DFT results

formula; symmetry; system; functional; remark; result
Hf2ZrTa3Fe6; Cmmm; -; PET-OMat-S (machine-learned potential); -; E_f -0.23 eV per atom
Cs2F5KOZr; I4mm; -; WC; -; mean atomic volume 19.9 Å³ per atom
BaF6Zr; Fm-3m; -; DFT (PBEsol); -; theoretical direct gap Eg,dir 7.124 eV
AsHKNa; P3m1; -; DFT (PBEsol); -; "mh* (harmonic average over directions) 0.864 mₑ; G_VRH 8.90 GPa; E_VRH 22.87 GPa; C11 43.68 GPa; C12 17.01 GPa"
MoPt2W; P4/mmm; -; OFR2; -; E_f -0.23 eV per atom
HfZrIn; P4/nmm; -1.2% biaxial strain in the (110) plane; DFT (PBEsol); -; mean atomic volume 22.0 Å³ per atom
GeTaTi; P-62m; -; HISS; doubtful: the average over energy may be far from the value at the Fermi level itself, and can even change the other way; near-Fermi-level density of states (DOS, window half-width ≈ 0.2 eV) 0.410 states/eV per atom
PtV; P21/m; using the VNi cell parameters; r2SCAN meta-GGA; -; "near-Fermi-level density of states (DOS, window half-width ≈ 0.2 eV) 0.753 states/eV per atom; average Fermi velocity 4.043 10⁵ m/s"